DFT results

formula & space group & case & theory & remark & result \\
\hline
reorganized amorphous SiO$_2$ surface with OH termination after HF adsorption to a coverage of 5.5 nm⁻² & - & 1.45 nm^2 surface supercell & r2SCAN+rVV10 & a rebuilt layer, which a real surface needn't reach; one patch of a glass that a learned potential made & average Bader charge before modification on lifted surface O bonded to 1 added H -1.44 e; mean q$_{Bader}$(O) after modification, lifted surface O bonded to 1 added H atoms -1.22 e \\
clean α-Al$_2$O$_3$(0001) surface & - & Si atom (bonded to 2 H and 2 Cl) of intact adsorbed SiH2Cl2, coverage 0.73 × 10¹⁴ cm⁻² & HSE06 ΔSCF on r2SCAN+rVV10 geometries & its lab check passed, but had no case like this; at best metastable, as a reacted form is lower & Si 2p3/2 XPS peak position on a binding-energy scale zeroed at the adsorbate-free surface's vacuum level and calibrated with one measured line 108.70 eV \\
clean Ru(0001) vs. SiOCH modelled as methylated a-SiO$_2$ with 2.8 Si-CH$_3$/nm² and 1.4 OH/nm² & - & initial uptake of tricarbonyl(trimethylenemethane)ruthenium after the inhibitor acetylacetone (enol) (100 Pa; a layer with a one-molecule gap in each cell wherever it stays), precursor partial pressure 10 Pa & transition-state theory on r2SCAN+rVV10 (no better than guessing on published processes) & this method missed its lab check on sticking probabilities; first steps on ideal surfaces, not a film's selectivity; one patch of a glass that a learned potential made; the limits are for a further step that takes 1 s or no time; the slab may have a lower form; this approach missed its lab check on selectivity; uptake on Ru(0001) is rough; uptake on SiOCH may be too low & lower limit of log10 r$_{uptake}$(Ru(0001)) − log10 r$_{uptake}$(SiOCH) at 250 °C 9.7; lower limit of log10 r$_{uptake}$(Ru(0001)) − log10 r$_{uptake}$(SiOCH) at 350 °C 8.8; upper bound for the uptake rate on Ru(0001) relative to that on SiOCH, as log10, at 250 °C 11.1; upper bound for the uptake rate on Ru(0001) relative to that on SiOCH, as log10, at 350 °C 12.1 \\
polar o-HfO$_2$ with 6.25% of the cations replaced by Al, placed by filling adjacent cation planes normal to its b axis in turn, and 1.56% of the O sites vacant for compensation & - & lowest unconstrained ferroelectric switching pathway identified for 32 f.u., Hf$_{30}$Al$_2$O$_{63}$ supercell, zero external stress & GGA-PBEsol & not checked against measurements & energy barrier to polarisation reversal, ΔE$_b$ 22.7 meV per formula unit \\
an O vacancy in a stack of amorphous Ta2O5 between TiN(001) electrodes & - & 9.0 Å from the electrode's outer plane at interface 1, in the amorphous Ta2O5, at a site bonded to 3 Ta, 8.6×10¹³ per cm² & HSE & one site in one model; only metastable here & charge state at the electrode Fermi level 0.00 e; change in the electrode's Bader electron count caused by the defect -0.02; smallest Ta-Ta separation across the vacancy 3.54 Å \\
γ-zirconium monohydride & - & structure optimized with r2SCAN & r²SCAN & - & ρ₀λ product along a (constant mean free path approximation) 20.6 ×10⁻¹⁶ Ω m²; (ρ₀λ)_c, constant mean free path 8.50 ×10⁻¹⁶ Ω m²; resistivity × mean free path (constant MFP, based on direction-averaged conductivity) 14.0 ×10⁻¹⁶ Ω m² \\
Mo(PF$_3$)$_4$(a) → Mo(PF$_3$)$_3$(a) + PF$_3$(a) at the Si-terminated Mo$_3$Si(110) surface & - & - & r2SCAN+rVV10//rev-vdW-DF2 & this method puts whole depositions too far uphill & surface reaction energy ΔE, each adsorbate in its own cell -1.21 eV \\
beta-gallium oxide & C2/m & $\mathrm{Al_{Ga}}$-$\mathrm{O_{i}}$ pair, charge +1, spin 1/2, on the Ga site with 6 O at a mean 2.00 Å, about C1 symmetry, nucleus: Al with 6 O at 1.84 to 1.98 Å, part of the defect, 1.91 Å from the atom with the most spin & HSE & the isotropic part lacks core polarization & isotropic ²⁷Al HFCC -6.05 MHz; ²⁷Al dipolar hyperfine coupling b (A$_∥$ = a$_{iso}$ + 2b) 1.57 MHz \\
product complex for the gas-phase ligand-exchange reaction NbF$_5$ + TiCl$_4$ → NbClF$_4$ + TiCl$_3$F & - & multiplicity = 1 & PW6B95-D3(BJ)//ωB97X-D3(BJ) & not checked against measurements & enthalpy at 298 K with respect to the infinitely separated reactants -43.6 kJ/mol \\
amorphous indium-zinc oxide (1:1 In:Zn) & - & O atom (of those within 4 Å) whose 1s level changes most at an O vacancy (charge 0) & r2SCAN ΔSCF & not checked against measurements; a learned potential made the glass; some sites may ionize in a larger cell; some sites aren't minima in HSE06; some sites include a lasting rearrangement of the glass & O 1s ⟨ΔE$_b$⟩ over 15 sites (zero at the mean O binding energy of the film without defects) -0.01 eV; minimum ΔE$_B$(O 1s) over 15 sites, referenced to the mean for O in the defect-free film -0.52 eV; highest of 15 site-resolved oxygen 1s binding-energy shifts, with the oxygen mean in the defect-free film taken as zero 0.70 eV; 1σ of the O 1s CLS (N = 15 sites) 0.34 eV; O 1s core-level binding energy shift relative to the O average in the defect-free film, averaged over the 5 sites bonded to 2 In and 2 Zn 0.01 eV; O 1s core-level binding energy shift relative to the O average in the defect-free film, averaged over the 5 sites bonded to 1 In and 3 Zn 0.18 eV \\
gas-phase dissociative electron attachment e⁻ + HfCp2Cl → HfCp2⁻ + Cl & - & - & PBE0-D3(BJ)//ωB97X-D3(BJ) & not checked against measurements & 0 K thermochemical limit for the reaction 5.07 eV \\
bare Si0.5Ge0.5(100), with buckled dimers (p(2×2)) & - & reaction B2H6 → B2H5* + H*, 1.22 nm² cell, gas at 10 Pa & transition-state theory on optB88-vdW//r2SCAN+rVV10 & r2SCAN+rVV10 missed its lab check on sticking probabilities; a lower path may exist; one random arrangement of the alloy; other bonds change too & Arrhenius activation energy at 250 °C, relative to the adsorbed state 0.19 eV; log k (base 10, k in s⁻¹) for the surface reaction from the adsorbed state at 250 °C 9.8; log k$_b$ (base 10, backward reaction, s⁻¹) at 250 °C 2.9; log10 of the forward rate per site in s⁻¹ at 250 °C, ignoring the reverse reaction 2.2 \\
single Sb adatom on uncoated TiN(100) & - & unreacted with the surface & GGA-PBEsol & the same calculation in r2SCAN+rVV10 missed its lab check & binding energy relative to the free atom (positive = bound) 2.81 eV \\
amorphous In-Ga-Zn-O (In:Ga:Zn = 10:1:1) & - & In atom (bonded to 5 O and 1 H; to 5 O without the defect; 1.95 Å from the defect) at an O vacancy holding two H (charge 0; as two H on metals; the missing O was bonded to 3 In and 1 Zn; nearest metals In at 2.1 Å, In at 2.2 Å, Zn at 2.3 Å, In at 3.1 Å and In at 3.2 Å) & r²SCAN & such values missed their lab check, which had only other elements; a learned potential made the glass & C_Q (e²qQ/h) of ¹¹⁵In -185 MHz; electric-field-gradient (EFG) asymmetry η 0.78 \\
rutile TiO$_2$/ZrO$_2$ (001) superlattice & - & 2/2 periodicity in cation planes, lattice fixed at its zero-stress parameters, space group I-4, directions as in ideal rutile with a ≤ b, single domain at T = 0 K & GGA-PBEsol & the same calculation in r2SCAN+rVV10 missed its lab check; undoped rutile TiO2 comes out much too soft & effective dielectric permittivity across the layers for a field swing of ±1 MV/cm 63.2; field-induced out-of-plane polarization at 1 MV/cm 5.51 μC/cm²; stored energy density ∫E dP from 0 to 1 MV/cm normal to the layers 2.74 J/cm³ \\
rhombohedral LaAlO3 & R-3c & vacancy of La next to a vacancy of O, in its lowest form at each charge & HSEsol & not checked against measurements & acceptor ionization energy (-/0) 0.46 eV \\
amorphous indium-zinc oxide (5:1 In:Zn) & - & O atom (bonded to 3 In and 1 Zn; 3.84 Å from the defect) at interstitial H (charge -1; as a hydroxyl; nearest metals Zn at 2.5 Å, In at 2.6 Å, In at 2.8 Å, In at 2.9 Å and In at 2.9 Å) & r²SCAN & not checked against measurements; a learned potential made the glass; it may ionize in a larger cell; metals trap two of the electrons, and in HSE06 such forms are almost never as stable as charge +1; includes a lasting rearrangement of the glass; without the cell's charged background, about 0.2 eV higher per unit of positive charge; with the core hole its sign may differ & ΔE$_B$(O 1s, initial state) with respect to the pristine-film O average 0.19 eV; initial-state O 1s core-level binding energy shift relative to the same atom in the defect-free structure -0.08 eV \\
interstitial F at the Σ9(221)[1-10] STGB in CsCl-type NiAl & - & solute coverage 4.06 atoms/nm² & r2SCAN + Landauer transport & this method missed its lab check on pure metals' clean boundaries; a lower structure may exist; may not be converged & solute contribution to the specific grain boundary resistance 0.51 fΩ m²; specific resistance 1.62 fΩ m²; mean electron reflection probability 63.2 %; G/A (Landauer) 0.3900 ×10¹⁵ S/m² \\
the gas-phase ligand exchange Ru(CH3)Cp(CO)2 + Si2H6 → RuHCp(CO)2 + CH3SiH2SiH3 & - & - & ωB97M-V//ωB97X-D3(BJ) & not checked against measurements; part of the path wasn't followed, so the barrier may be higher & singlet TS enthalpy relative to isolated reactants (T = 298 K) 178.0 kJ/mol \\
baddeleyite-type hafnium oxide & - & point defect $\mathrm{C_{i}}$, total spin moment of 0 μB in the 0 charge state and 1 μB in the -1 charge state, with a metastable structure in the 0 charge state & DD-r2SCAN & one charge is never the lowest (negative U) & configuration-coordinate difference ΔQ between the q = 0 and q = -1 equilibrium geometries 3.16 amu^½ Å; maximum atomic displacement between charge states 0 and -1 0.37 Å \\
silicon-doped P6₃mc GaN with 2.08% substitution on the gallium sublattice (9.2×10²⁰ dopant atoms/cm³) & - & neutral dopants in a periodic supercell, undoped r2SCAN lattice parameters, without SOC & HSE06 on r2SCAN geometries & this method missed its lab check & band-filling shift of the absorption edge for as many electrons in the rigid bands of the dopant-free host 1.324 eV; optical effective mass of the undoped host in the rigid-band approximation at the same electron concentration 0.406 m₀; unscreened plasma energy E$_p$ for an equal density of conduction electrons in the frozen band structure of the undoped crystal 1.76 eV \\
gaseous ZnCl(OPh) & - & - & PBE0-D3(BJ) & - & molecular dipole 0.41 D; ε$_{HOMO}$ -6.47 eV; computed HOMO–LUMO gap 5.01 eV; ZPE correction to the electronic energy 251.4 kJ/mol; S°(298 K) 394 J/(mol K); harmonic ν̃ of the most intense IR band 1308 cm-1 \\
C-covered Rh(111) surface (atomic C adlayer) & - & cell cross-section 1.01 nm^2 & rev-vdW-DF2 & - & WF at 11.9 per nm² 6.09 eV; mean atoms-in-molecules (Bader) net charge per adsorbate at 11.9 per square nanometre -0.26 e \\
2×1-reconstructed Si(100) with each dimer atom terminated by one H & - & reaction Si-H* + CoCp2 → Si-Co(C5H5)* + CpH (ligand exchange on a hydrogen-ended surface), periodic surface cell, 1.18 nm² & transition-state theory on HSE06-D3(BJ)//r2SCAN+rVV10 & not checked against measurements; a spin crossing wasn't calculated; its electronic state is in doubt; the products lie above the transition state & common logarithm of the rate constant in s⁻¹ for the adsorbed reactant to cross the barrier at 100 °C -0.5; common logarithm of the rate constant in s⁻¹ for the adsorbed reactant to cross the barrier at 200 °C 2.4; common logarithm of the rate constant in s⁻¹ for the adsorbed reactant to cross the barrier at 300 °C 4.3; common logarithm of the rate constant in s⁻¹ for the adsorbed reactant to cross the barrier at 400 °C 5.6 \\
Zr5Sb3P & P63/mcm & r2SCAN structure & HSE & - & Fermi velocity averaged over the Fermi surface 4.08 ×10⁵ m/s \\
Ir(CH$_2$CHCH$_2$)(CO)$_2$(ads) on IrSi(011) (b < a < c setting) with outermost Si layer & - & - & rev-vdW-DF2 & - & minimum bond length from adsorbed-species iridium to surface silicon 2.35 Å; shortest Ir-Ir bond length at the adsorbate/surface interface 2.83 Å; minimum bond length from adsorbed-species carbon to surface silicon 2.00 Å; minimum bond length from adsorbed-species carbon to surface iridium 2.02 Å; r$_{max}$(C–C), adsorbate-internal bonds 1.45 Å; largest Ir-C bond length inside the adsorbate 2.37 Å \\
gas-phase dissociation Fe(CO)3(SMe2)⁺ → Fe(CO)2(SMe2) + CO⁺ & - & - & ωB97M-V//ωB97X-D3(BJ) & not checked against measurements; a ground state's spin is unsure & reaction energy for dissociation at 0 K 9.30 eV \\
short-circuited ZrB$_2$(0001)/AlN(0001)/ZrB$_2$(0001) capacitor with a wurtzite film and Zr-terminated electrodes & - & 8 cation layers thick, AlB$_2$-type ZrB$_2$ strained to match the film, single domain with abrupt interfaces, layers numbered along the polarization direction & r2SCAN+rVV10 & not checked against measurements & out-of-plane polar cation–anion displacement in cation layer 1 0.65 Å; out-of-plane polar cation–anion displacement in cation layer 2 0.61 Å; out-of-plane polar cation–anion displacement in cation layer 3 0.62 Å; out-of-plane polar cation–anion displacement in cation layer 4 0.62 Å; out-of-plane polar cation–anion displacement in cation layer 5 0.62 Å; out-of-plane polar cation–anion displacement in cation layer 6 0.62 Å \\
Σ13 (510)[001] symmetric tilt grain boundary in θ-CuAl2 & - & - & r2SCAN + Landauer transport & this method missed its lab check on pure metals' clean boundaries; may include another fault beside the boundary; a lower structure may exist & specific resistance 0.737 fΩ m²; mean electron reflection probability 40.8 %; G/A (Landauer) 0.5534 ×10¹⁵ S/m² \\
Y in place of Hf paired with a vacancy of O at the head-to-tail 90° domain wall on (011) in polar orthorhombic (Pca21) HfO2 & - & a twin that exchanges b and c, by the operation (a,c,b), charge +1, defect at (0.5, 0, 0.5) and (0.25, -0.25, 0.75) of the non-polar parent's cell, 3-fold O site, one defect per 74 Å² of wall & r2SCAN on r2SCAN+rVV10 geometries & not checked against measurements; the periodic cell distorts the wall's potential step; the wall slides freely from some places; uncorrected for its images' field, which can attract the wall & domain-wall binding energy of the defect (positive = bound) 0.907 eV \\
PtAl2 & Fm-3m & interstitial O & RPBE & not checked against measurements & formation energy relative to the most stable O site in the extreme Pt-rich limit, where a native defect has zero formation energy 0.00 eV; formation energy relative to the most stable O site in the extreme Al-rich limit, where a native defect has zero formation energy 1.32 eV; formation energy relative to the most stable O site, at the midpoint of the chemical potential range 0.61 eV \\
gaseous 4-MeC6H4NH2⁺ & - & doublet, cation of: 4-methylaniline & ωB97X-D3(BJ) & - & q$_{Hirshfeld}$(NH$_2$ group) 0.33 e; lowest partial atomic charge (Hirshfeld) of any carbon not bound to hydrogen 0.08 e; most positive charge from Hirshfeld population analysis among carbon atoms carrying no hydrogen 0.11 e; Hirshfeld group charge of each CH 0.08 e; q$_{Hirshfeld}$(CH$_3$ group) 0.15 e; unpaired spin population on the NH$_2$ group from Hirshfeld analysis 0.28 \\